Within r2SCAN-D4//ωB97X-D3(BJ), gas-phase SnCl3⁺ production via e⁻ + SnCl3(NSi2H6) → SnCl3⁺ + NSi2H6 + 2e⁻ (remark: not checked against measurements) is found to have a thermochemical threshold energy at 0 K of 11.77 eV.
Within PBE0-D3(BJ)//ωB97X-D3(BJ), the SbHI⁺ + H + 2e⁻ channel in electron ionization of gaseous SbH2I (remark: not checked against measurements) is found to have a thermochemical threshold energy at 0 K of 10.70 eV.
Within PBE0-D3(BJ)//ωB97X-D3(BJ), the gas-phase dissociative ionization e⁻ + IrCp(CO)(SMe2) → IrCp(CO) + Me2S⁺ + 2 e⁻ (remark: not checked against measurements; a ground state's spin is unsure) is found to have a thermochemical threshold energy at 0 K of 10.65 eV.
Within ωB97M-V//ωB97X-D3(BJ), the reaction GaCl2I(g) + e⁻ → GaCl2(g) + I⁻(g) (remark: not checked against measurements) is found to have a thermochemical threshold energy at 0 K of -0.11 eV.
the gas-phase ion-pair process e⁻ + Zr(SiH3)Cl3 → ZrCl3⁺ + SiH3⁻ + e⁻ was studied in B2GP-PLYP-D3(BJ)//ωB97X-D3(BJ) (remark: not checked against measurements), where its thermochemical threshold energy at 0 K equals 9.00 eV.
Within ωB97M-V//ωB97X-D3(BJ), the gas-phase dissociative electron attachment e⁻ + IrClBr → IrCl + Br⁻ (remark: not checked against measurements) is found to have a thermochemical threshold energy at 0 K of 0.08 eV.
the OsO⁺ + F + 2e⁻ channel in electron ionization of gaseous OsOF was studied in r2SCAN-D4//ωB97X-D3(BJ) (remark: not checked against measurements; a ground state's spin is unsure), where its thermochemical threshold energy at 0 K equals 14.04 eV.
the gas-phase ion-pair formation e⁻ + TaClBr2 → TaBr2⁺ + Cl⁻ + e⁻ was studied in ωB97M-V//ωB97X-D3(BJ) (remark: not checked against measurements; a ground state's spin is unsure), where its thermochemical threshold energy at 0 K equals 8.80 eV.
the CO⁺ + BH2 + 2e⁻ fragmentation channel of gas-phase BH2(CO) under electron impact was studied in B2GP-PLYP-D3(BJ)//ωB97X-D3(BJ) (remark: not checked against measurements), where its thermochemical threshold energy at 0 K equals 16.23 eV.
the gas-phase dissociative ionization e⁻ + Se(OH)(OiPr) → Se(OH)⁺ + OiPr + 2 e⁻ was studied in ωB97M-V//ωB97X-D3(BJ) (remark: not checked against measurements), where its thermochemical threshold energy at 0 K equals 11.59 eV.
electron attachment to an isolated Ir(OAc)2 molecule with dissociation into neutral Ir(OAc) and the OAc⁻ anion was studied in B2GP-PLYP-D3(BJ)//ωB97X-D3(BJ) (remark: not checked against measurements; a ground state's spin is unsure), where its thermochemical threshold energy at 0 K equals 1.93 eV.
the gas-phase ion-pair formation e⁻ + IrCp → Ir⁻ + Cp⁺ + e⁻ was studied in r2SCAN-D4//ωB97X-D3(BJ) (remark: not checked against measurements), where its thermochemical threshold energy at 0 K equals 9.65 eV.
Within B2GP-PLYP-D3(BJ)//ωB97X-D3(BJ), the gas-phase dissociative electron attachment e⁻ + acnac → CH3CCHC(O)CH3⁻ + NMe (parent molecule: the neutral radical of the 4-methylamino-3-penten-2-onato ligand) (remark: not checked against measurements) is found to have a thermochemical threshold energy at 0 K of 2.51 eV.
ion-pair production in the gas phase (e + CH2ClCH2Cl → CH2ClCHCl⁺ + H⁻ + e) (parent molecule: 1,2-dichloroethane) was studied in ωB97M-V//ωB97X-D3(BJ) (remark: not checked against measurements), where its thermochemical threshold energy at 0 K equals 11.44 eV.
Within PBE0-D3(BJ)//ωB97X-D3(BJ), the reaction HCOF(g) + e⁻ → FCO(g) + H⁻(g) (remark: not checked against measurements) is found to have a thermochemical threshold energy at 0 K of 3.58 eV.
the gas-phase dissociative ionization e⁻ + SiCl2Br2 → SiClBr2 + Cl⁺ + 2 e⁻ was studied in CCSD(T)//ωB97X-D3(BJ) (remark: not checked against measurements), where its thermochemical threshold energy at 0 K equals 17.46 eV.
the ion-pair process e⁻ + SiH(NSi2H6)(g) → SiH⁻(g) + NSi2H6⁺(g, rearranged) + e⁻ was studied in ωB97M-V//ωB97X-D3(BJ) (remark: not checked against measurements), where its thermochemical threshold energy at 0 K equals 9.29 eV.
Within r2SCAN-D4//ωB97X-D3(BJ), the gas-phase dissociative ionization e⁻ + CH2FBr → CH2Br + F⁺ + 2 e⁻ is found to have a thermochemical threshold energy at 0 K of 22.05 eV.
the ionizing collision of an electron with a free OsS molecule yielding Os + S⁺ + 2e was studied in r2SCAN-D4//ωB97X-D3(BJ) (remark: not checked against measurements; includes a large, rough spin-orbit shift), where its thermochemical threshold energy at 0 K equals 14.67 eV.
the gas-phase ion-pair formation e⁻ + Ru(PhEt)(dmbd) → Ru(dmbd)⁻ + PhEt⁺ + e⁻ (PhEt: ethylbenzene, dmbd: 2,3-dimethylbutadiene) was studied in B2GP-PLYP-D3(BJ)//ωB97X-D3(BJ) (remark: not checked against measurements), where its thermochemical threshold energy at 0 K equals 11.92 eV.
the gas-phase dissociative electron attachment e⁻ + SiCl2(OtBu) → SiCl2 + OtBu⁻ was studied in ωB97M-V//ωB97X-D3(BJ) (remark: not checked against measurements), where its thermochemical threshold energy at 0 K equals 1.18 eV.
Within B2GP-PLYP-D3(BJ)//ωB97X-D3(BJ), the gas-phase ion-pair formation e⁻ + NiCl2(SMe2) → NiCl2⁻ + Me2S⁺ + e⁻ (remark: not checked against measurements) is found to have a thermochemical threshold energy at 0 K of 6.25 eV.
Within PBE0-D3(BJ)//ωB97X-D3(BJ), the gas-phase dissociative ionization e⁻ + GeMe3(NHMe) → GeMe3 + NHMe⁺ (rearranged) + 2 e⁻ (remark: not checked against measurements) is found to have a thermochemical threshold energy at 0 K of 9.44 eV.
the gas-phase ion-pair formation e⁻ + GaMe3(PMe3) → GaMe3⁻ + PMe3⁺ + e⁻ was studied in r2SCAN-D4//ωB97X-D3(BJ) (remark: not checked against measurements), where its thermochemical threshold energy at 0 K equals 8.37 eV.